Calculated properties

Calculations on a freestanding (010)-oriented ZrO$_2$ thin film 6 cation layers thick, cut from the ferroelectric orthorhombic Pca2_1 phase (c as the polar axis, 1 O removed from each side per 27 Å² cell, 2 Cl added for every O removed) with HSE06 on r2SCAN+rVV10 geometries (remark: this method missed its lab check; the k-mesh can miss a band edge) yield an ionisation potential from the bulk valence band maximum averaged over the two faces of 9.69 eV.
With HSE06 on r2SCAN+rVV10 geometries, we obtain for a free-standing (101) film of 3 cation layers cut from tetragonal (P42/nmc) Hf0.5Zr0.5O2 (indexed on a 3.6 × 3.6 × 5.2 Å cell, Hf and Zr in alternate planes, bare) (remark: not checked against measurements; it may have no barrier to the lower form; only metastable; the k-mesh can miss a band edge) a higher of the two faces' vacuum levels minus the valence band edge energy of 7.85 eV, an ionisation energy on the lower-vacuum-level side of 7.82 eV, a χ (face with higher E$_{vac}$) of 2.30 eV, an electron affinity relative to the lower of the film's two vacuum levels of 2.28 eV and a calculated bandgap (counting any surface states) of 5.54 eV.
With r2SCAN+rVV10, we obtain for a free-standing HfO$_2$ slab (parent phase: monoclinic P21/c, orientation: ($\bar{1}$11), cation layers: 5) (NH$_3$ adsorbed on both faces, 1 per 44 Å² on each) (remark: not checked against measurements; sensitive to the arrangement of H; the k-mesh can miss a band edge) an ionization energy averaged over both surfaces of 5.46 eV, a mean electron affinity of the two faces of 1.02 eV and a calculated bandgap (counting any surface states) of 4.45 eV.